Calculated properties

Crystal, Symmetry, System, Theory, Remark, Result
Zn₂In₂S₅, -, "neutral vacancy on the zinc sublattice (V_Zn) (site 1 of 2) in a sheet, 36-atom cell", AM05, doubtful, net spin magnetization integrated over the cell 0.227 Bohr magnetons; largest on-site spin moment 0.573 Bohr magnetons
A-type Y2O3, P-3m1, "Nb substituting for Y, 1 in 18", r2SCAN meta-GGA, -, net spin magnetization integrated over the cell 2 Bohr magnetons